DFT results

Within r2SCAN+rVV10, a free-standing (001) slab of polar orthorhombic (Pca21) HfO₂ with 6 cation layers (polar axis c, with 1 H2O taken up on each face and 1 × (H⁺ taken off on the positive face and H⁺ added on the negative face) per 26 Å² cell) (remark: not checked against measurements; rough, as the bare film leaves this phase) is found to have an energy change from the bare film (per cell, taking up H2O, negative if favorable) of -3.199 eV.

a free-standing (011) slab of polar orthorhombic (Pca21) Hf₀.₅Zr₀.₅O₂ with 8 cation layers (polar axis c, Hf and Zr in alternate planes, 1×2 cell, with 3 × (OH⁻ added on the positive face and H⁺ added on the negative face) per 75 Å² cell) was studied in r2SCAN+rVV10 (remark: not checked against measurements; includes the effect of the field from its faces' net charge; it may have no barrier to the lower form; rough, as the bare film leaves this phase; only metastable), where its energy change from the bare film (per pair of charges put on the faces, taking up H2O, negative if favorable) equals -1.424 eV.

Within r2SCAN+rVV10, a free-standing (001) slab of polar orthorhombic (Pca21) ZrO₂ with 4 cation layers (polar axis c, with 2 H2O taken up on each face and 1 × (H⁺ taken off on the positive face and H⁺ added on the negative face) per 27 Å² cell) (remark: not checked against measurements; rough, as the bare film leaves this phase) is found to have an energy change from the bare film (per cell, taking up H2O, negative if favorable) of -6.394 eV.